Q: What does vdW-DF-cx give for BaCaZnIn (F-43m)?
A: The electronic density of states near the Fermi level (within about 0.2 eV) is 0.760 states/eV per atom and the mean magnitude of the group velocity on the Fermi surface is 4.292 10⁵ m/s.

Q: What does r2SCAN+D3(BJ) give for TaZr2 (Cmmm)?
A: The electronic density of states near the Fermi level (within about 0.2 eV) is 1.669 states/eV per atom.

Task: estimate the GFN1-xTB (tight binding) result for Ge7C (Cm).
Answer: electronic density of states near the Fermi level (within about 0.2 eV) 0.150 states/eV per atom

Q: What does MVS give for Li2SnSTe2 (P3m1)?
A: The electronic density of states near the Fermi level (within about 0.2 eV) is 0.380 states/eV per atom.

Task: estimate the r2SCAN-L result for LiCu6In (P-6m2).
Answer: electronic density of states near the Fermi level (within about 0.2 eV) 0.228 states/eV per atom

Task: estimate the AM05 result for LaSc2Zn (P4mm).
Answer: electronic density of states near the Fermi level (within about 0.2 eV) 1.400 states/eV per atom and mean magnitude of the group velocity on the Fermi surface 2.015 10⁵ m/s

Task: estimate the vdW-DF2 result for Sc4Ga2N (I4/mmm).
Answer: electronic density of states near the Fermi level (within about 0.2 eV) 0.625 states/eV per atom

Task: estimate the DFT-PBEsol result for Nb3Ti2Mo (Amm2).
Answer: electronic density of states near the Fermi level (within about 0.2 eV) 1.606 states/eV per atom, VRH shear modulus G 29.98 GPa, Hill-averaged Young's modulus 84.84 GPa, direction-averaged Drude plasma frequency 5.268 eV, ρ0λ averaged over transport directions 6.163 10⁻¹⁶ Ω m² and Hill-averaged Poisson ratio 0.415

Task: estimate the SG4 result for NiAl2 (P-3m1).
Answer: electronic density of states near the Fermi level (within about 0.2 eV) 0.400 states/eV per atom, mean magnitude of the group velocity on the Fermi surface 6.302 10⁵ m/s, direction-averaged Drude plasma frequency 6.321 eV, ωp (basal plane) 6.322 eV, intraband plasma frequency ωp (E ∥ c) 6.320 eV and ρ0λ averaged over transport directions 9.612 10⁻¹⁶ Ω m²

Q: What does HSE12 give for SrMgCuGa (R3m)?
A: The electronic density of states near the Fermi level (within about 0.2 eV) is 0.497 states/eV per atom.

Task: estimate the DFT (LDA) result for HfTi2 (P6/mmm).
Answer: electronic density of states near the Fermi level (within about 0.2 eV) 0.897 states/eV per atom, mean magnitude of the group velocity on the Fermi surface 2.865 10⁵ m/s, direction-averaged Drude plasma frequency 3.684 eV, ωp (basal plane) 3.825 eV, intraband plasma frequency ωp (E ∥ c) 3.384 eV and ρ0λ averaged over transport directions 12.40 10⁻¹⁶ Ω m²

Q: What does DFT-PBEsol give for ScZr2 (I4/mmm)?
A: The electronic density of states near the Fermi level (within about 0.2 eV) is 1.513 states/eV per atom, the VRH shear modulus G is 27.75 GPa, the Hill-averaged Young's modulus is 74.58 GPa, the C11 is 125.6 GPa, the C12 is 43.66 GPa and the C13 is 68.69 GPa.

Task: estimate the DFT (r2SCAN) result for Sn2GePb5 (Cmm2).
Answer: electronic density of states near the Fermi level (within about 0.2 eV) 0.197 states/eV per atom

Task: estimate the hybrid DFT (HSE06) result for Hf2SnN (R-3m) (lattice parameters set to Ti2SnN values).
Answer: electronic density of states near the Fermi level (within about 0.2 eV) 0.321 states/eV per atom and mean magnitude of the group velocity on the Fermi surface 7.850 10⁵ m/s

Q: What does r2SCAN+SOC give for BaPt2Zn2 (I4/mmm)?
A: The electronic density of states near the Fermi level (within about 0.2 eV) is 0.367 states/eV per atom.

Q: What does hybrid DFT (HSE06) give for LiRuAs (P-62m)?
A: The electronic density of states near the Fermi level (within about 0.2 eV) is 0.231 states/eV per atom.